First-principles data

compound & case & method & remark & O 1s binding energy shift in the initial-state approximation, relative to the O mean in the pristine film [eV] & O 1s BE shift (initial state only, same atom, defective minus pristine) [eV] \\
\hline
InGaZnO₄ (amorphous) & O atom (bonded to 1 In, 1 Ga and 2 Zn; 3.62 Å from the defect) at an O vacancy (charge +2; the missing O was bonded to 2 Ga and 1 Zn; nearest metals Ga at 1.6 Å, Zn at 1.9 Å, Zn at 2.5 Å, Ga at 2.8 Å and Zn at 3.1 Å) & r²SCAN & not checked against measurements; a learned potential made the glass; includes a lasting rearrangement of the glass; without the cell's charged background, about 0.2 eV higher per unit of positive charge; with the core hole its sign may differ & -0.07 & -0.58 \\
amorphous In-Ga-Zn-O (In:Ga:Zn = 2:2:1) & O atom (bonded to 1 In, 2 Ga and 1 Zn; 3.46 Å from the defect) at interstitial H (charge -1; as a hydroxyl; nearest metals Ga at 2.7 Å, Zn at 2.7 Å, In at 2.9 Å, In at 2.9 Å and In at 3.1 Å) & r²SCAN & not checked against measurements; a learned potential made the glass; metals trap two of the electrons, and in HSE06 such forms are almost never as stable as charge +1; without the cell's charged background, about 0.2 eV higher per unit of positive charge; with the core hole its sign may differ & -0.07 & -0.15 \\
In₂O₃ (amorphous) & O atom (bonded to 4 In; 2.83 Å from the defect) (the lower in shift of 2 such) at an O vacancy holding one H (charge +1; as H on metal; the missing O was bonded to 4 In; nearest metals In at 1.9 Å, In at 2.2 Å, In at 2.3 Å, In at 2.5 Å and In at 3.7 Å) & r²SCAN & not checked against measurements; a learned potential made the glass; without the cell's charged background, about 0.2 eV higher per unit of positive charge; with the core hole its sign may differ & 0.12 & 0.19 \\
Ga₂O₃ (amorphous) & O atom (bonded to 3 Ga; 3.20 Å from the defect) at interstitial H (charge -1; as a hydroxyl; nearest metals Ga at 2.4 Å, Ga at 2.4 Å, Ga at 2.8 Å, Ga at 3.0 Å and Ga at 3.3 Å) & r²SCAN & not checked against measurements; a learned potential made the glass; metals trap two of the electrons, and in HSE06 such forms are almost never as stable as charge +1; includes a lasting rearrangement of the glass; without the cell's charged background, about 0.2 eV higher per unit of positive charge; with the core hole its sign may differ & -0.28 & -0.21 \\
amorphous In-Zn oxide (In:Zn = 2:1) & O atom (bonded to 3 In and 1 Zn; 3.98 Å from the defect) at interstitial H (charge -1; as a hydroxyl; nearest metals Zn at 2.2 Å, In at 2.6 Å, Zn at 2.9 Å, In at 3.1 Å and In at 3.1 Å) & r²SCAN & not checked against measurements; a learned potential made the glass; the structure isn't a minimum in HSE06; it may ionize in a larger cell; metals trap two of the electrons, and in HSE06 such forms are almost never as stable as charge +1; includes a lasting rearrangement of the glass; without the cell's charged background, about 0.2 eV higher per unit of positive charge; with the core hole its sign may differ & 0.20 & 0.00 \\
amorphous In-Ga-Zn-O (In:Ga:Zn = 5:1:3) & O atom (bonded to 2 In and 1 Zn; 2.59 Å from the defect) at interstitial H (charge +1; as a hydroxyl; nearest metals Zn at 2.3 Å, Zn at 2.6 Å, In at 2.6 Å, In at 2.6 Å and Ga at 2.8 Å) & r²SCAN & not checked against measurements; a learned potential made the glass; without the cell's charged background, about 0.2 eV higher per unit of positive charge; with the core hole its sign may differ & -0.51 & 0.10 \\
amorphous In-Ga-Zn-O (In:Ga:Zn = 2:1:1) & O atom (bonded to 2 Ga and 2 Zn; 2.92 Å from the defect) at an O vacancy (charge 0; the missing O was bonded to 2 Ga and 1 Zn; nearest metals Zn at 1.5 Å, Ga at 1.6 Å, Ga at 2.3 Å, Ga at 2.5 Å and Ga at 3.4 Å) & r²SCAN & not checked against measurements; a learned potential made the glass; with the core hole its sign may differ & 0.34 & -0.07 \\
amorphous In-Ga mixed oxide with a molar In-to-Ga ratio of 3:1 & O atom (bonded to 3 In and 1 Ga; 3.27 Å from the defect) at interstitial H (charge +1; as a hydroxyl; nearest metals In at 2.6 Å, In at 2.6 Å, Ga at 2.8 Å, In at 2.8 Å and In at 3.2 Å) & r²SCAN & not checked against measurements; a learned potential made the glass; includes a lasting rearrangement of the glass; without the cell's charged background, about 0.2 eV higher per unit of positive charge; with the core hole its sign may differ & 0.40 & 0.39 \\
amorphous In-Ga-Zn oxide (In:Ga:Zn = 10:1:1) & O atom (bonded to 3 In; 3.26 Å from the defect) at an O vacancy (charge 0; the missing O was bonded to 3 In; nearest metals In at 1.5 Å, In at 1.9 Å, In at 2.6 Å, In at 3.0 Å and In at 3.5 Å) & r²SCAN & not checked against measurements; a learned potential made the glass; with the core hole its sign may differ & -0.38 & -0.08 \\
amorphous In-Ga-Zn-O (In:Ga:Zn = 1:1:2) & O atom (bonded to 1 In, 1 Ga and 2 Zn; to 1 In, 1 Ga and 1 Zn without the defect; 3.31 Å from the defect) at an O vacancy (charge 0; the missing O was bonded to 2 Ga and 1 Zn; nearest metals Ga at 1.6 Å, Ga at 1.6 Å, Zn at 2.4 Å, Zn at 3.2 Å and Zn at 3.6 Å) & r²SCAN & not checked against measurements; a learned potential made the glass; with the core hole its sign may differ & 0.10 & 0.32 \\
amorphous In-Ga mixed oxide with a molar In-to-Ga ratio of 1:1 & O atom (bonded to 3 In and 1 Ga; 2.90 Å from the defect) at interstitial H (charge -1; as H on metal; nearest metals In at 1.8 Å, Ga at 2.7 Å, In at 2.8 Å, Ga at 2.9 Å and Ga at 3.1 Å) & r²SCAN & not checked against measurements; a learned potential made the glass; usually not the lowest form at this charge; without the cell's charged background, about 0.2 eV higher per unit of positive charge; with the core hole its sign may differ & -0.17 & -0.16 \\
amorphous In-Zn oxide (In:Zn = 1:5) & O atom (bonded to 4 Zn; 3.43 Å from the defect) at interstitial H (charge -1; as H on metal; nearest metals Zn at 1.6 Å, Zn at 1.7 Å, Zn at 2.7 Å, Zn at 2.8 Å and In at 2.8 Å) & r²SCAN & not checked against measurements; a learned potential made the glass; usually not the lowest form at this charge; without the cell's charged background, about 0.2 eV higher per unit of positive charge; with the core hole its sign may differ & 0.28 & 0.11 \\